{"formula": "intermediate in the aqueous cleavage of the Si-F bond of Si(OH)2F-F by OH⁻", "case": "3 further explicit waters, etchant at 1 mol/L, associative path; at this point: adduct", "xc": "ωB97M-V/SMD//B3LYP-D4", "Si-F Wiberg bond order (bond to the leaving group)": 0.48, "intrinsic atomic orbital charge on the central Si [e]": 1.95, "intrinsic atomic orbital charge on the leaving F [e]": -0.67}
{"formula": "the first intermediate in the aqueous cleavage of the Si-F bond of Si(OH)3-F by water (helped by NH4⁺)", "case": "3 further explicit waters, etchant at 1 mol/L, associative path; at this point: adduct", "xc": "ωB97M-V/SMD//B3LYP-D4", "Si-F Wiberg bond order (bond to the leaving group)": 0.52, "intrinsic atomic orbital charge on the central Si [e]": 1.93, "intrinsic atomic orbital charge on the leaving F [e]": -0.64}
{"formula": "Si(OSiH₃)(OH)₂-F (solvent: water)", "case": "before any attack on the bond shown by the dash", "xc": "ωB97M-V/SMD//B3LYP-D4", "Si-F Wiberg bond order (bond to the leaving group)": 0.62, "intrinsic atomic orbital charge on the central Si [e]": 2.03, "intrinsic atomic orbital charge on the leaving F [e]": -0.59, "HOMO energy [eV]": -11.373, "LUMO energy (may be a diffuse state) [eV]": 0.613}
{"formula": "third transition state in the aqueous cleavage of the Si-F bond of Si(OSiH3)(OH)2-F (a cluster model of fluorinated SiO2) by water", "case": "3 further explicit waters, in pure water, associative path; at this point: Si-F breaks", "xc": "ωB97M-V/SMD//B3LYP-D4", "Si-F Wiberg bond order (bond to the leaving group)": 0.18, "intrinsic atomic orbital charge on the central Si [e]": 1.93, "intrinsic atomic orbital charge on the leaving F [e]": -0.63}